DFT results

Na<sub>4</sub>SnO<sub>3</sub> (Cc) by r²SCAN → atomic volume 16.5 Å^3/atom
Cu<sub>3</sub>NbO<sub>4</sub> (I-42m) by r²SCAN → atomic volume 12.3 Å^3/atom